{"compound": "reaction Al(hfac)(CH3)* → Al(CH3)* + hfac* on Rh(111)", "system": "hfac: hexafluoroacetylacetonate", "method": "optB88-vdW//rev-vdW-DF2", "remark": "this method puts whole depositions too far uphill", "reaction energy for separately adsorbed reactants and products [eV]": 1.19}
{"compound": "amorphous Al2O3 with 7.2 OH per nm²", "system": "reaction SiMe(NMe2)3 → SiMe(NMe2)2* + NMe2* (SiMe(NMe2)3 = tris(dimethylamino)(methyl)silane), 1.11 nm² cell", "method": "HSE06-D3(BJ)//r2SCAN+rVV10", "remark": "r2SCAN+rVV10 missed its lab check on barriers; a lower path may exist; one patch of a glass that a learned potential made; the slab has a lower form", "activation barrier from the adsorbed state [eV]": 1.68, "saddle-point energy relative to the isolated reactants [eV]": 0.58}